DFT results

wurtzite GaN in P63mc, Mn on Ga's site next to Sn on Ga's site, charge +1, spin 2, about C1 symmetry, nucleus: Ga with 4 N at 1.94 to 1.96 Å, 3.16 Å from the atom with the most spin
functional: PBEsol on HSE06 geometries
quadrupole coupling eQVzz/h of ⁶⁹Ga: 5.98 MHz
net spin on the atom (in its Voronoi cell): 0.013 electrons

β-gallium oxide, substitutional strontium on the gallium site (Sr$_{\mathrm{Ga}}$), charge +1, spin 1, on the Ga site with 6 O at a mean 2.00 Å, about Cs symmetry, nucleus: Ga with 4 O at 1.81 to 1.89 Å, 1.89 Å from the atom with the most spin, mean of 2 alike
functional: r²SCAN on HSE06 geometries
remark: a lower, rearranged state exists
quadrupole coupling eQVzz/h of ⁶⁹Ga: 21.3 MHz
net spin on the atom (in its Voronoi cell): -0.004 electrons

ordered Hf$_{0.5}$Zr$_{0.5}$O$_2$ in No. 7, tungsten–gallium defect pair (W$_{\mathrm{Hf}}$–Ga$_{\mathrm{Hf}}$), polar orthorhombic phase, Hf and Zr in alternate (001) planes, charge 0, spin 1/2, about C1 symmetry, nucleus: Ga with 6 O at 1.93 to 2.25 Å, part of the defect, 3.71 Å from the atom with the most spin
functional: r²SCAN on HSE06 geometries
quadrupole coupling eQVzz/h of ⁶⁹Ga: 9.23 MHz
net spin on the atom (in its Voronoi cell): 0.000 electrons

4H-silicon carbide in No. 186, gallium–chlorine defect pair (Ga$_{\mathrm{Si}}$–Cl$_{\mathrm{C}}$), 4H polytype, charge +1, spin 1/2, on the hexagonal site of C and the hexagonal site of Si, about Cs symmetry, nucleus: Ga with 3 C at 1.93 Å and 1 Cl at 2.36 Å, part of the defect, 3.9 Å from the atom with the most spin
functional: PBEsol on HSE06 geometries
quadrupole coupling eQVzz/h of ⁶⁹Ga: 102 MHz
net spin on the atom (in its Voronoi cell): 0.001 electrons